First-principles data

compound; symmetry; functional; shear modulus [GPa]; modulus of elasticity in tension [GPa]
orthorhombic LiZn₂F₅; Cmcm, #63; DFT-r2SCAN; 25; 67
monoclinic RbLiO₂; C2/m, #12; DFT-r2SCAN; 21; 55
CsZr2(AsO4)3; R-3c; r2SCAN+rVV10; 39; 103
orthorhombic Be₂₄Hf₂₃Zr₂Te₂₄; Pmm2, #25; r2SCAN+rVV10; 24; 62
orthorhombic aluminum oxyfluoride; Pmn2₁, #31; DFT-r2SCAN; 68; 177
trigonal ZnGe₂I₆; P3̄m1, #164; r2SCAN+rVV10; 9; 24
Hf3Os2Sb2; I4/mmm; DFT-r2SCAN; 33; 83
tetragonal CuMnCrO₄; P4₁22, #91; r2SCAN+U; 68; 182
orthorhombic BaCe₂O₄; Pnma, #62; DFT-r2SCAN; 45; 117
monoclinic LaTa₂VO₉; P2₁, #4; DFT-r2SCAN; 79; 197
RbBa3NbO6; R-3c; DFT-r2SCAN; 35; 90
SrTi8NbGa26AlO5; I4mm; DFT-r2SCAN; 84; 206
tetragonal Li₂PbHgTe₄; I4̄2m, #121; r2SCAN+rVV10; 9; 25
triclinic Sr₂PbHfSi₂O₁₀; P1̄, #2; DFT-r2SCAN; 59; 150
cubic Li₁₅Au₄; I4̄3d, #220; DFT-r2SCAN; 13; 35
tetragonal Fe₇Co₈Te₂; P4mm, #99; DFT-r2SCAN; 70; 175
hexagonal Mg₂Ni₃Pt; P6₃/mmc, #194; DFT-r2SCAN; 59; 155
rhombohedral Hg₃Sc₂S₆; R3̄, #148; r2SCAN+rVV10; 13; 37
monoclinic La₂HfZrTa₂O₁₂; Pc, #7; DFT-r2SCAN; 83; 213
monoclinic BeSiAsP; Cc, #9; DFT-r2SCAN; 70; 168
orthorhombic AcNi₂As₂; Pnma, #62; DFT-r2SCAN; 51; 132
hexagonal TiVInC; P6₃mc, #186; DFT-r2SCAN; 102; 247
Au2HfAl; Fm-3m; DFT-r2SCAN; 25; 70
LiAlSn2F12; R-3; DFT-r2SCAN; 34; 74